crystal; symmetry; system; method; remark; result
In-Ga-Zn oxide (amorphous, 1:1:2 metal atomic ratio); -; "11 O atoms (those within 4 Å of the defect) at interstitial H (charge -1; as H on metal; nearest metals Zn at 1.6 Å, In at 1.9 Å, Ga at 2.5 Å, Ga at 3.0 Å and Ga at 3.4 Å)"; DFT (r2SCAN); "not checked against measurements; a learned potential made the glass; usually not the lowest form at this charge; includes a lasting rearrangement of the glass; without the cell's charged background, about 0.2 eV higher per unit of positive charge"; average O 1s XPS binding-energy shift (initial-state approximation, referenced to the same atoms without the defect) -0.08 eV
dried a-SiO2 with strained, exposed Si atoms and 1.4 free OH groups per nm²; -; "surface Si atom (bonded to 4 O, and to N of the adsorbate; 1.4 Å below the adsorbate-free surface's top heavy atom) beside intact adsorbed Sn(NMe2)4, coverage 0.69 per nm²"; r²SCAN+rVV10; "one small patch, and a learned potential made the glass; the surface is metastable, as it has a lower form"; "minimum Si–O bond length 1.67 Å; largest bonded Si–O distance 1.95 Å; Si–N(ads) bond length 1.84 Å"
P; Cmce; black-phosphorus-type structure, axes a < c < b, in tension along [100], other stresses relaxed; HSE06 on r²SCAN+rVV10 geometries; "the same calculation in r2SCAN+rVV10 missed its lab check; in r2SCAN+rVV10 an instability sets in before the peak"; ideal strength in tension, estimated at the strain where the r2SCAN+rVV10 stress peaks 23.7 GPa
Ge4SeS3; P-1; platinum at the germanium position (Pt_Ge), an ordered alloy, on the 2i site with 2 S + 1 Se neighbours at a mean 2.48 Å; r²SCAN+rVV10 with HSE06 band edges; "a charge may not be stable; a further charge may be stable"; lowest thermodynamically stable charge state -4 e